DFT results

When Ra2ZnTeO6 (Fm-3m) is calculated with HISS, the incompressibility is 134 GPa. We ran PET-OMAD-S (machine-learned potential) on Pb3SSe2 (C2/c) and found that its incompressibility is 49 GPa.